| Compound | System | Theory | Remark | Result |
|---|---|---|---|---|
| short-circuited Mo(110)/Hf₀.₅Zr₀.₅O₂(001)/Mo(110) capacitor with a polar Pca2_1 film | 8 cation planes thick, ordered alloy, bcc Mo strained to fit the film, abrupt single-domain model, polarization counted from cubic fluorite, with Zr in place of all the outermost cations at its top interface, polarized away from the top interface | TASK on r2SCAN+rVV10 geometries | the same calculation in HSE06 missed its lab check | conduction-band offset from the electrode Fermi level (P away from the interface) 2.13 eV; n-type Schottky barrier with polarisation pointing towards the interface 1.81 eV; hole barrier height for polarization directed away from the interface 3.20 eV; depth of the valence-band maximum below the electrode Fermi level (P toward the interface) 3.53 eV |
| substrate-free Hf₀.₅Zr₀.₅O₂ film 6 cation layers thick, cut parallel to the (001) plane of the monoclinic P21/c crystal | Hf and Zr in alternate planes, 2×1 cell, bare, doped with 2 Y for Hf and 1 O vacancy per 53 Å² cell, dopants in the middle layers | r2SCAN on r2SCAN+rVV10 geometries | not checked against measurements | solution energy with chemical potentials set by bixbyite-type Y₂O₃ and m-HfO₂ 0.592 eV per Y |
| intermediate of the gas-phase protolysis Si(CH3)3(N(CH3)2) + HBr → SiBr(CH3)3 + HN(CH3)2 | on the singlet surface, old Si-N bond retained and new H-N bond formed, other reacting bonds absent | ωB97M-V//ωB97X-D3(BJ) | not checked against measurements | enthalpy relative to the separated reactants at 298 K -64.4 kJ/mol |
| reaction [Co(NH₂OH)₂(H₂O)₄]²⁺ + NH₂OH ⇌ [Co(NH₂OH)₃(H₂O)₃]²⁺ + H₂O in aqueous solution | ligand, in any protonation state: hydroxylamine | ωB97M-V/SMD//B3LYP-D4 with 12 explicit outer waters | this method missed its lab check; the method's mean absolute error on like measurements is 2.5 log units | common logarithm of the equilibrium binding constant at 25 °C 2.3; standard reaction Gibbs energy at 25 °C -13.3 kJ/mol |
| ZrO₂/SiO₂/Si(001) | Si atom (bonded to 4 Si at 2.35 Å; 2.7 Å from the defect's centre; 7.1 Å into the Si from the Si/SiO2 interface at the channel's lower face) at interstitial H (charge -1; 7.4 Å into the Si from the Si/SiO2 interface at the channel's lower face) in a stack | HSE06 | one small model of the interface | ground-state intrinsic atomic orbital (IAO) charge on the silicon atom 0.00 e |
| hydrated HF and H₃O⁺ cleaving the Ge-Ge bond of GeH(OH)₂-GeH₃, a cluster model of Ge | 3 additional explicit water molecules, 1 M preassociated etchant, alternative associative pathway, not the lowest path found | r2SCAN-D4/SMD//B3LYP-D4 | this method missed its lab check; ωB97M-V's barriers for Ge and SiGe are far above those from measured etch rates | maximum Gibbs energy rise from the reactants or any minimum to a later transition state at 25 °C 155.9 kJ/mol |
| bare Pt(111) | C atom (bonded to H and 2 C, and to Pt of the surface) of intact adsorbed acetylacetone (enol), coverage 0.94 per nm² | PBEsol ΔSCF on r2SCAN+rVV10 geometries | its lab check passed, but had no case like this | C 1s core-level binding energy (CLBE, Fermi-level reference, aligned to one measured peak) 284.17 eV |
| gaseous SbH2F | name: fluorodihydridoantimony | G0W0@ωB97X-D3(BJ)//ωB97X-D3(BJ) | - | binding energy of occupied level 1, counted from the highest, with levels of like energy grouped 10.4 eV |
| silicon monovacancy near the interface of Al₂O₃ with the (001) face of silicon | 3.0 Å into the Si from interface 2, the lower (001) face of Si against Al2O3, at a site bonded to 4 Si | r²SCAN | one site in one model; a broken-symmetry spin state; the same calculation in HSE06 missed its lab check | thermodynamic transition level ε(0/-1) relative to the Si valence band maximum 0.38 eV |
| S vacancy decorated with 2 F atoms in the interfacial region of amorphous HfO₂ on monolayer MoS₂ | d = 1.5 Å from interface 1 into ML MoS₂ | HSE06+D3(BJ) | one site in one model; shallow levels aren't counted; the defect moves or rebonds away from this site; includes a wider rearrangement of the stack | thermodynamically stable charge state for a Fermi energy at the VBM of single-layer MoS₂ 2 e; q_stable (EF = E_CBM of monolayer MoS₂) -1 e |
| initially bare NbN(100), after adsorbing 20.6 H per nm² | reaction H(g) → H(surface), 0.78 nm² cell | r2SCAN+rVV10 | not checked against measurements; a rebuilt layer, which a real surface needn't reach | mean energy of reaction for building up this coverage from zero -2.50 eV |
| bare monoclinic-phase ZrO₂ (1̄11) substrate | surface O atom (bonded to 2 Zr, and to C of the adsorbate; 0.1 Å above the adsorbate-free surface's top heavy atom) beside intact adsorbed hexafluorobutadiene, adsorbed at an areal density of 0.75/nm² | HSE06 ΔSCF on r2SCAN+rVV10 geometries | its lab check passed, but had no case like this; at best metastable, as a reacted form is lower | O 1s core-level binding energy (CLBE, from the surface's pre-adsorption vacuum level, aligned to one measured peak) 537.15 eV; O 1s core-level shift with respect to the substrate line 1.98 eV |